With r²SCAN, we obtain for Ce₂AsO₂ (space group P-3m1) (remark: the magnetic order is undecided) a site magnetic moment (max.) of 0.54 μB, a spontaneous magnetization of 0.00 T, an absolute value of the spin polarization at EF of 0.00 % and an E(lowest non-FM order) − E(FM) of -2 meV per magnetic atom.